{"formula": "ordered HgS0.5Se0.5", "sg": "I-42d, #122", "xc": "r2SCAN meta-GGA", "energy of formation [eV/atom]": -0.24}
{"formula": "ZrPd2Si2", "sg": "Cmc21, #36", "xc": "HSE06 hybrid DFT", "remark": "doubtful: it includes the strain energy of another functional's geometry", "energy of formation [eV/atom]": -0.92}
{"formula": "Au2Zn3", "sg": "Fdd2, #43", "xc": "mBEEF", "remark": "doubtful: it includes the strain energy of another functional's geometry", "energy of formation [eV/atom]": -0.20}
{"formula": "YAgAl4Ge2", "sg": "R-3m, #166", "xc": "SevenNet-0 (machine-learned potential)", "energy of formation [eV/atom]": -0.28}
{"formula": "Fe4Pt", "sg": "I4/m, #87", "xc": "DFT (PBEsol)", "energy of formation [eV/atom]": -0.05}
{"formula": "Au3AgSn2", "sg": "Cmcm, #63", "xc": "PET-MAD-S 1.6 (machine-learned potential)", "energy of formation [eV/atom]": -0.03}
{"formula": "Ca2MgPAs", "sg": "Cmc21, #36", "xc": "vdW-DF", "energy of formation [eV/atom]": -1.20}
{"formula": "Ge3Cl8", "sg": "P21/c", "xc": "BEEF-vdW", "remark": "doubtful: it includes the strain energy of another functional's geometry", "energy of formation [eV/atom]": -0.82}
{"formula": "ordered Sn0.75Si0.25Se2", "sg": "C222, #21", "xc": "r2SCAN meta-GGA", "energy of formation [eV/atom]": -0.15}
{"formula": "BaAl4O7", "sg": "P63/m, #176", "xc": "r2SCAN meta-GGA", "energy of formation [eV/atom]": -3.32}
{"formula": "Ge3O4", "sg": "P42/mbc, #135", "xc": "r2SCAN meta-GGA", "energy of formation [eV/atom]": -1.50}
{"formula": "LaZr2Ir2", "sg": "I4/mmm", "xc": "PET-OMAD-S (machine-learned potential)", "energy of formation [eV/atom]": -0.71}